DFT results

With r²SCAN, we obtain for the (2-10) surface of Li2CuW2O8 (P-1) (ending in O (out of CuO4) over Li (out of LiO2), 2 O (out of LiO2), W, CuO3 (out of CuO4) and W, from the bulk band edges) an electron affinity of 5.77 eV.

With r²SCAN, we obtain for a (110)-oriented La11Y5O24 surface (No. 5) (LaO2-terminated, with Y2O beneath, from the bulk band edges) an electron affinity of 1.08 eV.

With HSE06, we obtain for a (010)-oriented La2AgP2O surface (No. 12) (La2AgP2O-terminated, with La2AgP2O beneath, from the bulk band edges) an electron affinity of 2.98 eV.

Calculations on a (10-2)-oriented Co2V2O5(SeO3)2 surface (No. 11) (terminated by 2 O (out of V2O2), with O, 2 V (out of V2O2), 4 O, Co2O, Se, O, O2Se, O2Se, O, Se, Co2O, 4 O and V2O2 beneath, from the bulk band edges) with r2SCAN+U yield an electron affinity of 5.88 eV.

With HSE06, we obtain for the (210) surface of LiCaSb (Pnma) (ending in Sb over Ca, from the bulk band edges) an electron affinity of 2.89 eV.

With r²SCAN, we obtain for a (010)-oriented triclinic ZnMoO4 surface (terminated by a half-occupied layer of O, with ZnO (out of Zn2MoO2), Mo, O, a half-occupied layer of O and 2 O beneath, from the bulk band edges) an electron affinity of 3.95 eV.

Experiment gives SnO2 (P42/mnm) an electron affinity of 4.45 eV. With HSE06, we obtain for a (101)-oriented tetragonal rutile SnO2 surface (O-terminated, with Sn beneath, from the bulk band edges) an electron affinity of 5.78 eV.

Calculations on a (010)-oriented BaSrLaBiO6 surface (No. 2) (O-terminated, with O and Sr beneath, from the bulk band edges) with r²SCAN yield an electron affinity of 3.40 eV.

Calculations on the (001) surface of BaMnP2O7 (P21/c) (ending in O over Ba, from the bulk band edges) with r2SCAN+U yield an electron affinity of 1.22 eV.

With HSE06, we obtain for the (011) surface of FeAlF5 (Immm) (ending in F over Fe, from the bulk band edges) an electron affinity of 1.27 eV.

With r²SCAN, we obtain for a (0001)-oriented BiGaTeO6 surface (No. 149) (terminated by a half-occupied layer of Bi, with 3 O beneath, from the bulk band edges) an electron affinity of 2.49 eV.

Calculations on the (100) surface plane of Fe2O2(TeO3) (No. 14) (O-terminated, with Te beneath, from the bulk band edges) with r2SCAN+U yield an electron affinity of 3.78 eV.

With r2SCAN+rVV10, we obtain for a (110)-oriented Cu2MgGeTe4 surface (No. 121) (MgGeTe2-terminated, with Te beneath, from the bulk band edges) an electron affinity of 4.84 eV.

With HSE06, we obtain for a (101)-oriented scheelite-type NaReO4 surface (Na-terminated, with O beneath, from the bulk band edges) an electron affinity of 3.06 eV.

With r²SCAN, we obtain for a (110)-oriented CuHg2GaS4 surface (No. 82) (terminated by a half-occupied layer of CuHg, with S beneath, from the bulk band edges) an electron affinity of 5.81 eV.

Calculations on a (11-1)-oriented TiGe2O6 surface (No. 15) (O-terminated, with Ge beneath, from the bulk band edges) with r²SCAN yield an electron affinity of 4.73 eV.

With HSE06, we obtain for a (10-10)-oriented LiBaSb surface (No. 194) (terminated by a half-occupied layer of Ba, with LiSb beneath, from the bulk band edges) an electron affinity of 1.75 eV.

With HSE06, we obtain for a (010)-oriented NaMgF3 surface (No. 62) (NaF-terminated, with F beneath, from the bulk band edges) an electron affinity of -0.21 eV.

Calculations on a (20-1)-oriented Ag2CdGeTe2Se2 surface (No. 5) (Te-terminated, with Ge beneath, from the bulk band edges) with HSE06 yield an electron affinity of 4.85 eV.

Calculations on a (011)-oriented CsAuTe surface (No. 51) (Te-terminated, with Cs beneath, from the bulk band edges) with r2SCAN+rVV10 yield an electron affinity of 2.74 eV.

Calculations on a (101)-oriented Rb2HgSnTe4 surface (No. 121) (terminated by a half-occupied layer of RbSn, with Te beneath, from the bulk band edges) with r2SCAN+rVV10 yield an electron affinity of 3.78 eV.

Calculations on the (10-2) surface of LaNb3O9 (P21/m) (ending in 2 O over 2 O and LaO, from the bulk band edges) with HSE06 yield an electron affinity of 4.38 eV.

With HSE06, we obtain for the (10-14) surface of CrWF6 (R-3) (ending in F over F and CrWF2, from the bulk band edges) an electron affinity of 3.72 eV.

Calculations on a (100)-oriented Hg2Cd2ZnSe5 surface (No. 119) (Hg2Cd2ZnSe5-terminated, with Hg2Cd2ZnSe5 beneath, from the bulk band edges) with r2SCAN+rVV10 yield an electron affinity of 5.39 eV.